{"formula": "Pca2_1 HfO2 (011) slab in vacuum (6 cation layers)", "case": "polar axis c, 1×2 cell, with 1 × (O²⁻ added on the positive face and O²⁻ taken off on the negative face) per 74 Å² cell", "xc": "r2SCAN+rVV10", "remark": "not checked against measurements; the bare film is only metastable", "energy change from the bare film (per pair of charges put on the faces, negative if favorable) [eV]": -2.285, "change in ionisation energy from the bare film (from the bulk band edge, mean of both faces) [eV]": -0.04}
{"formula": "Pca2_1 ZrO2 (001) slab in vacuum (6 cation layers)", "case": "polar axis c, with 1 × (O replaced by 2 Cl) on each face per 27 Å² cell, faces named by its polarization as cut", "xc": "PBEsol on r2SCAN+rVV10 geometries", "remark": "not checked against measurements; the film left that phase as it relaxed, and what it became depends on the search; rough, as the bare film leaves this phase", "energy change from the bare film (per O replaced by 2 Cl, taking up HCl and giving off H2O, negative if favorable) [eV]": -0.819}
{"formula": "freestanding (110)-oriented tetragonal Hf0.5Zr0.5O2 (P42/nmc) thin film with a thickness of 6 cation layers", "case": "indexed on a 3.6 × 3.6 × 5.2 Å cell, Hf and Zr in alternate planes, with 1 × (O replaced by 2 F) on each face per 26 Å² cell", "xc": "r2SCAN+rVV10", "remark": "not checked against measurements; the bare film is only metastable; it may have no barrier to the lower form; only metastable", "energy change from the bare film (per O replaced by 2 F, taking up HF and giving off H2O, negative if favorable) [eV]": -2.819, "change in ionisation energy from the bare film (from the bulk band edge, mean of both faces) [eV]": 0.41}